Calculated properties

Hf3Co in Cmcm, Rh substituting for Co, 16.7% Rh by DFT-r2SCAN → average DOS within approximately ±0.4 eV of the Fermi level 1.105 states/eV per atom
Ti5Al2C2N in R-3m by r2SCAN+SOC → average DOS within approximately ±0.4 eV of the Fermi level 0.373 states/eV per atom
PtBiSe in P213 by r2SCAN+SOC → average DOS within approximately ±0.4 eV of the Fermi level 0.436 states/eV per atom
Ba2AgCu in Pmc2_1, lanthanum incorporated on the barium sublattice (next to 4 Ag and 3 Cu), on 1 of 16 sublattice sites by r2SCAN+SOC → average DOS within approximately ±0.4 eV of the Fermi level 0.716 states/eV per atom
HfTi3Al2 in P-3m1 by WC+SOC → average DOS within approximately ±0.4 eV of the Fermi level 1.019 states/eV per atom
AgCu3Zn4 in P4/mmm by HISS → average DOS within approximately ±0.4 eV of the Fermi level 0.195 states/eV per atom
Ru5CuAl6 in C2/m by r2SCAN+SOC → average DOS within approximately ±0.4 eV of the Fermi level 0.494 states/eV per atom
Ta5NbC6 in P-3m1, neutral tantalum vacancy (site 2 of 3), 48 atoms per supercell by DFT-HSE06 → average DOS within approximately ±0.4 eV of the Fermi level 0.250 states/eV per atom
Sc2IrCo3 in R-3m by DFT-r2SCAN → average DOS within approximately ±0.4 eV of the Fermi level 1.196 states/eV per atom
BaSr3Pd in Pm-3m by DFT-HSE06 → average DOS within approximately ±0.4 eV of the Fermi level 0.698 states/eV per atom
La2Ir4CuGa3 in P-4m2, neutral copper self-interstitial, 30 atoms per supercell by DFT-PBEsol (remark: doubtful: the average over energy may be far from the value at the Fermi level itself, and can even change the other way) → average DOS within approximately ±0.4 eV of the Fermi level 0.453 states/eV per atom
Hf3Te2 in I4/mmm, indium incorporated on the hafnium sublattice (10-fold site), on 1 of 15 sublattice sites by MS0 → average DOS within approximately ±0.4 eV of the Fermi level 0.526 states/eV per atom
LiReO3 in R3c by DFT-PBEsol → average DOS within approximately ±0.4 eV of the Fermi level 0.454 states/eV per atom
BaMg4In8 in C2/m, neutral nitrogen interstitial, 26 atoms per supercell by GAM → average DOS within approximately ±0.4 eV of the Fermi level 0.407 states/eV per atom
WMoGeSi3 in P4mm by DFT-r2SCAN → average DOS within approximately ±0.4 eV of the Fermi level 0.120 states/eV per atom
Sr2MnFeO6 in P4/mmm, neutral oxygen vacancy (next to 1 Fe and 1 Mn), 40 atoms per supercell by OFR2 → average DOS within approximately ±0.4 eV of the Fermi level 0.202 states/eV per atom, spin polarization near the Fermi level -9.47 %, cell spin magnetic moment 28.3 μB, maximum atom-resolved spin moment 3.290 μB